Crystal; Symmetry; Theory; Result
PdBrCl3; P1; r²SCAN+rVV10 shifted to the HSE06 gap; "theoretical onset above band gap 0.08 eV; onset of direct absorption at 10 per μm 1.72 eV; direct absorption at 589 nm 15 per μm; efficiency of an ideal solar cell 0.5 μm thick by direct absorption 27.2 %"
HfTaPt4; #12; r2SCAN; formation energy -0.98 eV/atom
Y6BiP2Te3; #12; r²SCAN+rVV10; "plasma frequency 2.36 eV; rms Fermi velocity 4.60 ×10⁵ m/s; resistivity times mean free path 43.5 ×10⁻¹⁶ Ω m²; lowest plasma frequency 1.94 eV; highest plasma frequency 2.96 eV; resistivity times mean free path along best axis 27.1 ×10⁻¹⁶ Ω m²"
CaNiAl3; #62; r2SCAN; "plasma frequency 3.58 eV; rms Fermi velocity 5.28 ×10⁵ m/s; resistivity times mean free path 21.5 ×10⁻¹⁶ Ω m²; lowest plasma frequency 2.78 eV; highest plasma frequency 4.71 eV; resistivity times mean free path along best axis 13.2 ×10⁻¹⁶ Ω m²"
C12H15ClFN; #4; r²SCAN+rVV10; "electrons per atom (filled shells, Cl 3p) 5.7; band centre from the valence band top (filled shells, Cl 3p) -0.95 eV; electrons per atom (filled shells, F 2p) 5.2; band centre from the valence band top (filled shells, F 2p) -5.40 eV"
Rb2FeTe3O12; #166; r2SCAN; "electrons per atom (filled shells, Te 5p) 1.3; band centre from the valence band top (filled shells, Te 5p) -6.58 eV; electrons per atom (filled shells, O 2p) 5.0; band centre from the valence band top (filled shells, O 2p) -3.29 eV"
SrZnAl3; #107; r2SCAN; "shear modulus 49.8 GPa; Young's modulus 118 GPa; Poisson ratio 0.18; density 3.70 g/cm³; hydrostatic bulk modulus 61.4 GPa; universal anisotropy index 0.12"
AgB12H12; #2; r²SCAN+rVV10; "electron mass within layers 1.6 m_e; electron density of states mass 3.7 m_e; effective density of conduction states at 300 K 1.8e+20 per cm³; distance to the next conduction band of its spin 0.00 eV; hole mass 6.7 m_e; hole mass within layers 4.6 m_e"
Y5Hf3N8; #166; r2SCAN; "plasma frequency 5.83 eV; rms Fermi velocity 9.73 ×10⁵ m/s; resistivity times mean free path 14.2 ×10⁻¹⁶ Ω m²; lowest plasma frequency 5.82 eV; highest plasma frequency 5.84 eV; resistivity times mean free path along best axis 14.1 ×10⁻¹⁶ Ω m²"
Rb3NaAu2As2; Pm; r²SCAN+rVV10; "field gradient Vzz (Na) 0.56 ×10²¹ V/m²; field gradient's asymmetry (Na) 0.99; quadrupole coupling size (Na) 1.41 MHz; highest NQR line (Na) 0.811 MHz"
Sc5NiIn4; #123; r2SCAN; states at the Fermi level 0.53 per eV per atom
PdAg4Au4; #139; r2SCAN; volume 17.1 Å³/atom